DFT results

compound	case	method	electron affinity χ [eV]
gallium telluride (GaTe)	nanosheet, biaxial in-plane strain ε = -1.2%	GGA-PBE	3.80